First-principles data

According to PBEsol ΔSCF on r²SCAN+rVV10 geometries, a surface Co atom (bonded to 9 Co, and to Cl of the adsorbate; 0.1 Å above the adsorbate-free surface's top heavy atom; one of 6 alike) beside intact adsorbed TiCl4 on Co(0001) (clean surface) (areal coverage of 1.19 per square nanometer) (remark: its lab check passed, but had no case like this; about the mean of a spin-split line) has a core-level Co 2p3/2 binding-energy shift (relative to the substrate's own line) of -0.24 eV.
At the r²SCAN ΔSCF on r²SCAN+rVV10 geometries level, a Co atom (bonded to 3 C and N, and to 3 Mo of the surface) of intact adsorbed Co(CO)3(NO) on Mo(110) (clean surface) (areal coverage of 0.89 per square nanometer) (remark: not checked against measurements; less sure for a transition metal in a compound) shows a core-level Co 2p3/2 binding-energy shift (relative to Co bonded to N and 3 C in gaseous Co(CO)3(NO), after adding the adsorbate-free surface's work function) of -3.92 eV, an initial-state part of the Co 2p3/2 shift (relative to Co bonded to N and 3 C in gaseous Co(CO)3(NO), after adding the adsorbate-free surface's work function) of -0.95 eV and a final-state (screening) part of the Co 2p3/2 shift (relative to Co bonded to N and 3 C in gaseous Co(CO)3(NO), after adding the adsorbate-free surface's work function) of -2.97 eV.